DFT results

* Ba2AgGe3 (Fddd): r2SCAN mean Bader basin volume V<sub>Bader</sub> of Ba 28.5 Å3, mean Bader basin volume V<sub>Bader</sub> of Ag 26.5 Å3, mean Bader basin volume V<sub>Bader</sub> of Ge 28.3 Å3
* Zr<sub>2</sub>Hf<sub>2</sub>Mg (C2/c, #15): r2SCAN mean Bader basin volume V<sub>Bader</sub> of Mg 7.2 Å3, mean Bader basin volume V<sub>Bader</sub> of Hf 29.3 Å3, mean Bader basin volume V<sub>Bader</sub> of Zr 23.4 Å3
* Rb<sub>2</sub>LiLaB<sub>2</sub>O<sub>6</sub> (P2<sub>1</sub>/c, #14): r2SCAN mean Bader basin volume V<sub>Bader</sub> of Rb 25.3 Å3, mean Bader basin volume V<sub>Bader</sub> of Li 2.9 Å3, mean Bader basin volume V<sub>Bader</sub> of La 18.5 Å3, mean Bader basin volume V<sub>Bader</sub> of B 1.7 Å3, mean Bader basin volume V<sub>Bader</sub> of O 17.4 Å3
* Zr10Zn3Bi3 (P-62m): r2SCAN mean Bader basin volume V<sub>Bader</sub> of Zr 19.0 Å3, mean Bader basin volume V<sub>Bader</sub> of Zn 23.2 Å3, mean Bader basin volume V<sub>Bader</sub> of Bi 30.8 Å3
* In<sub>6</sub>Pd<sub>4</sub>Ca (P-6m2, #187): r2SCAN mean Bader basin volume V<sub>Bader</sub> of Ca 15.8 Å3, mean Bader basin volume V<sub>Bader</sub> of Pd 22.0 Å3, mean Bader basin volume V<sub>Bader</sub> of In 20.9 Å3
* AuSb3 (R-3m): r²SCAN+rVV10 mean Bader basin volume V<sub>Bader</sub> of Au 24.0 Å3, mean Bader basin volume V<sub>Bader</sub> of Sb 26.0 Å3
* Sn<sub>4</sub>AuPt<sub>3</sub>Ca<sub>2</sub> (P-4m2, #115): r2SCAN mean Bader basin volume V<sub>Bader</sub> of Ca 15.2 Å3, mean Bader basin volume V<sub>Bader</sub> of Pt 28.3 Å3, mean Bader basin volume V<sub>Bader</sub> of Au 25.7 Å3, mean Bader basin volume V<sub>Bader</sub> of Sn 21.7 Å3
* NaInSe<sub>2</sub>O<sub>6</sub> (Pnma, #62): r2SCAN mean Bader basin volume V<sub>Bader</sub> of Na 9.7 Å3, mean Bader basin volume V<sub>Bader</sub> of In 11.6 Å3, mean Bader basin volume V<sub>Bader</sub> of Se 15.6 Å3, mean Bader basin volume V<sub>Bader</sub> of O 15.4 Å3
* SnPtMgCa (Cmc2<sub>1</sub>, #36): r2SCAN mean Bader basin volume V<sub>Bader</sub> of Ca 14.5 Å3, mean Bader basin volume V<sub>Bader</sub> of Mg 7.4 Å3, mean Bader basin volume V<sub>Bader</sub> of Pt 34.2 Å3, mean Bader basin volume V<sub>Bader</sub> of Sn 32.6 Å3
* Ag<sub>2</sub>CeBr<sub>8</sub> (C2/m, #12): r²SCAN+rVV10 mean Bader basin volume V<sub>Bader</sub> of Ag 20.9 Å3, mean Bader basin volume V<sub>Bader</sub> of Ce 18.6 Å3, mean Bader basin volume V<sub>Bader</sub> of Br 36.6 Å3
* CuPd<sub>4</sub>Sc<sub>5</sub> (P4/mmm, #123): r2SCAN mean Bader basin volume V<sub>Bader</sub> of Sc 11.0 Å3, mean Bader basin volume V<sub>Bader</sub> of Pd 24.9 Å3, mean Bader basin volume V<sub>Bader</sub> of Cu 22.2 Å3
* MnKAs<sub>2</sub>O<sub>7</sub> (P-1, #2): r²SCAN+U mean Bader basin volume V<sub>Bader</sub> of K 20.7 Å3, mean Bader basin volume V<sub>Bader</sub> of Mn 7.9 Å3, mean Bader basin volume V<sub>Bader</sub> of As 7.9 Å3, mean Bader basin volume V<sub>Bader</sub> of O 16.0 Å3
* InZrHfMg (P4/nmm, #129): r2SCAN mean Bader basin volume V<sub>Bader</sub> of Mg 8.8 Å3, mean Bader basin volume V<sub>Bader</sub> of Hf 20.2 Å3, mean Bader basin volume V<sub>Bader</sub> of Zr 24.9 Å3, mean Bader basin volume V<sub>Bader</sub> of In 34.1 Å3
* Zn<sub>4</sub>Mg<sub>4</sub>Ba (P4<sub>2</sub>/nmc, #137): r2SCAN mean Bader basin volume V<sub>Bader</sub> of Ba 30.2 Å3, mean Bader basin volume V<sub>Bader</sub> of Mg 8.8 Å3, mean Bader basin volume V<sub>Bader</sub> of Zn 35.2 Å3
* Al<sub>3</sub>Zn<sub>4</sub>MgBa<sub>2</sub> (P-4m2, #115): r2SCAN mean Bader basin volume V<sub>Bader</sub> of Ba 27.1 Å3, mean Bader basin volume V<sub>Bader</sub> of Mg 9.1 Å3, mean Bader basin volume V<sub>Bader</sub> of Zn 26.6 Å3, mean Bader basin volume V<sub>Bader</sub> of Al 21.0 Å3
* CdRb<sub>2</sub>Cs<sub>2</sub>Sb<sub>2</sub> (R-3m, #166): r²SCAN+rVV10 mean Bader basin volume V<sub>Bader</sub> of Cs 45.6 Å3, mean Bader basin volume V<sub>Bader</sub> of Rb 36.4 Å3, mean Bader basin volume V<sub>Bader</sub> of Cd 43.8 Å3, mean Bader basin volume V<sub>Bader</sub> of Sb 66.3 Å3
* Ru<sub>2</sub>Tm<sub>3</sub>Ge<sub>3</sub> (Cmcm, #63): r2SCAN mean Bader basin volume V<sub>Bader</sub> of Tm 16.0 Å3, mean Bader basin volume V<sub>Bader</sub> of Ru 21.5 Å3, mean Bader basin volume V<sub>Bader</sub> of Ge 21.0 Å3
* TaTe2 (R3m): r²SCAN+rVV10 mean Bader basin volume V<sub>Bader</sub> of Ta 16.1 Å3, mean Bader basin volume V<sub>Bader</sub> of Te 33.3 Å3
* SrFe2Ge2 (C2/m): r2SCAN mean Bader basin volume V<sub>Bader</sub> of Sr 17.8 Å3, mean Bader basin volume V<sub>Bader</sub> of Fe 14.7 Å3, mean Bader basin volume V<sub>Bader</sub> of Ge 23.1 Å3
* In2O3 (P63/mmc): r2SCAN mean Bader basin volume V<sub>Bader</sub> of In 12.8 Å3, mean Bader basin volume V<sub>Bader</sub> of O 13.9 Å3
* Co<sub>5</sub>HfB<sub>2</sub> (Immm, #71): r2SCAN mean Bader basin volume V<sub>Bader</sub> of Hf 12.5 Å3, mean Bader basin volume V<sub>Bader</sub> of Co 10.7 Å3, mean Bader basin volume V<sub>Bader</sub> of B 8.8 Å3
* Sn<sub>3</sub>Pt<sub>4</sub>YSr<sub>2</sub> (P-4m2, #115): r2SCAN mean Bader basin volume V<sub>Bader</sub> of Sr 19.6 Å3, mean Bader basin volume V<sub>Bader</sub> of Y 16.3 Å3, mean Bader basin volume V<sub>Bader</sub> of Pt 29.1 Å3, mean Bader basin volume V<sub>Bader</sub> of Sn 22.6 Å3
* Au<sub>2</sub>Ho<sub>7</sub>Te<sub>2</sub> (C2/m, #12): r2SCAN mean Bader basin volume V<sub>Bader</sub> of Ho 21.1 Å3, mean Bader basin volume V<sub>Bader</sub> of Au 37.2 Å3, mean Bader basin volume V<sub>Bader</sub> of Te 38.5 Å3
* PbLi<sub>2</sub>GeS<sub>4</sub> (I-42m, #121): r2SCAN mean Bader basin volume V<sub>Bader</sub> of Li 3.8 Å3, mean Bader basin volume V<sub>Bader</sub> of Pb 24.8 Å3, mean Bader basin volume V<sub>Bader</sub> of Ge 12.2 Å3, mean Bader basin volume V<sub>Bader</sub> of S 30.7 Å3